First-principles data

Q: What does vdW-DF2 give for Ba6SbB3S12 [P21/c, no. 14]?
A: The a-axis length is 13.295 Å, the length of lattice vector b is 21.630 Å, the c is 8.736 Å and the β angle is 102.20 deg.